{"formula": "C20H11Br2NO2", "sg": "P-1", "xc": "r2SCAN+rVV10 shifted to the HSE06 gap", "refractive index at 589 nm (at 31° from c)": 1.65, "refractive index at 589 nm (at 41° from a)": 2.17, "refractive index at 589 nm (nearly perpendicular to the ac plane)": 2.37}